PBEsol run on YAu (Pm-3m), on the lattice of ScAu finished: ⟨d_NN⟩ = 2.907 Å, Y-site bond length averaged over the 8 nearest neighbours = 2.907 Å
PBEsol run on LiAlSi (lithium aluminum silicide) (P4/nmm, tetragonal) finished: ΔE_f = -0.15 eV/atom
GW (G0W0@PBE) run on tetragonal TiPbO3 (P4mm, tetragonal), -2.4% equibiaxial strain in (001) finished: calculated electronic band gap = 3.66 eV
PBE0 run on KZnSb (potassium zinc antimonide) (P-6m2, hexagonal), +4.5% equibiaxial strain in (0001) finished: calculated electronic band gap = 1.44 eV